First-principles data

With r²SCAN, we obtain for an O atom (bonded to 3 Ga; 3.46 Å from the defect) at an O vacancy holding two H (charge 0; as two H on metals; the missing O was bonded to 1 In, 1 Ga and 1 Zn; nearest metals Ga at 1.7 Å, Zn at 1.8 Å, In at 2.7 Å, Zn at 2.8 Å and In at 3.5 Å) in reduced-density amorphous InGaZnO4 (ρ = 5.24 g cm⁻³) (remark: such values missed their lab check; a learned potential made the glass) a ¹⁷O quadrupolar coupling constant C_Q of 5.05 MHz and an EFG tensor asymmetry of 0.49.